Calculated properties

According to CHGNet 0.3.0 (machine-learned potential), LiBiSi₂O₆ (#146) has a lowest zone-center optical phonon frequency (negative if imaginary) of 116.5 cm⁻¹.
At the r2SCAN meta-GGA level, Cu₂GeSe₃ (copper germanium selenide) (#43) (P = 4 GPa) shows a near-Fermi-level density of states (DOS, window half-width ≈ 0.4 eV) of 0.102 states/eV per atom.
At the HSE06 hybrid DFT level, wurtzite cadmium sulfide (#186) (strained +3% in shear between [0001] and [112̄0]) shows a mean nearest-neighbor separation of 2.547 Å, a distance from cadmium to the closest atom in its first coordination shell of 2.547 Å and a d_max from Cd to its first coordination shell of 2.556 Å.
According to optB88-vdW, BaFe₂SnO₆ (#123) (remark: doubtful) has a near-Fermi-level density of states (DOS, window half-width ≈ 0.2 eV) of 0.356 states/eV per atom.
According to PBEsol+DMFT, FeTi₂Ga₂ (#127) (biaxially strained by -1.5% in the (001) plane) has a maximum long-time d-shell magnetic moment in the paramagnetic phase of 0.882 μB, a largest instantaneous d-shell moment m_inst of 1.983 μB and a quasiparticle mass renormalisation of 1.875.
At the r2SCAN meta-GGA level, Hg₂Cd₄S₂Te₃Se (#8) shows a calculated band gap E_g of 0.00 eV.
At the r2SCAN meta-GGA level, PdPtGe (#186) (biaxially strained by +2.4% in the (0001) plane) shows an a of 4.190 Å, a length of lattice vector c of 6.389 Å, a mass per unit volume of 12.79 g/cm^3, a mean nearest-neighbor separation of 2.537 Å, a distance from platinum to the closest atom in its first coordination shell of 2.506 Å and a d_max from Pt to its first coordination shell of 2.921 Å.
According to PET-MAD-S 1.6 (machine-learned potential), Be2Mg3SSe4 (I-4m2) (remark: without LO-TO splitting) has a maximum zone-center phonon frequency (no LO-TO splitting) of 528 cm⁻¹.